Computed values

- V_As near the Al$_{0.25}$Ga$_{0.75}$As/GaAs(001) interface, with the Al$_{0.25}$Ga$_{0.75}$As pseudomorphic, 3.5 Å into the GaAs from interface 1, site bonded to 4 Ga: HSE06 hybrid DFT (remark: one site in one model; a metastable level; the defect moves or rebonds away from this site; not converged with the cell's size; this method missed its lab check; includes rebonding) vertical level above valence band of GaAs (charge -1 to -2) 1.61 eV, relaxation energy after the vertical transition (charge -1 to -2) 0.42 eV, vertical level above valence band of GaAs (charge -2 to -1) 0.39 eV, relaxation energy after the vertical transition (charge -2 to -1) 0.80 eV, mass-weighted displacement ΔQ between the charge states (-1/-2) 19.0 amu^½ Å